First-principles data

Q: What does DFT (r2SCAN) give for GaNi$_2$LaSi in P4/nmm?
A: The electronic DOS at the Fermi energy is 0.78 per eV per atom.

Task: estimate the DFT (r2SCAN) result for Mg2Co2Si in P4/mbm.
Answer: electronic DOS at the Fermi energy 0.73 per eV per atom

Q: What does DFT (r2SCAN) give for Pd$_7$Ge$_2$Te in I4/mmm?
A: The electronic DOS at the Fermi energy is 0.33 per eV per atom.

Task: estimate the DFT (r2SCAN) result for Mo$_4$W$_3$Nb$_4$ in C2/m.
Answer: electronic DOS at the Fermi energy 0.46 per eV per atom

Q: What does DFT (r2SCAN) give for Sn$_3$AuLa$_3$ in C2/m?
A: The electronic DOS at the Fermi energy is 0.46 per eV per atom.

Q: What does DFT (r2SCAN) give for Sn$_3$ZnRh$_4$Sr$_2$ in P$\bar{4}$m2?
A: The electronic DOS at the Fermi energy is 0.44 per eV per atom.

Q: What does r²SCAN+rVV10 give for Zn$_2$AgTe$_3$ in Cc?
A: The electronic DOS at the Fermi energy is 0.44 per eV per atom.

Task: estimate the r²SCAN+rVV10 result for La3SbI3 in I4132.
Answer: electronic DOS at the Fermi energy 0.58 per eV per atom

Task: estimate the DFT (r2SCAN) result for In$_3$AuCa$_2$ in Pmm2.
Answer: electronic DOS at the Fermi energy 0.31 per eV per atom

Task: estimate the r²SCAN+rVV10 result for Bi$_2$MnCa in P4/nmm.
Answer: electronic DOS at the Fermi energy 0.23 per eV per atom

Q: What does DFT (r2SCAN) give for AlMgSrBa in F$\bar{4}$3m?
A: The electronic DOS at the Fermi energy is 0.93 per eV per atom.

Task: estimate the DFT (r2SCAN) result for IrRh$_4$Ti in Cmmm.
Answer: electronic DOS at the Fermi energy 0.93 per eV per atom